Calculated properties

* elementary step ZnF<sub>2</sub>* + * → ZnF* + F* on Ir(111): RPBE//rev-vdW-DF2 (remark: this method puts whole depositions too far uphill) reaction energy with each species adsorbed separately 0.01 eV